Simulation summary

Crystal, Space group, System, Functional, Average DOS within approximately ±0.4 eV of the Fermi level [states/eV per atom]
BaSr2Ca3, P4/mmm, -, rev-vdW-DF2, 1.470
Cu₃BiO₄, #223, "oxygen-site sulfur, 1 of 16 replaced", HSE, 0.301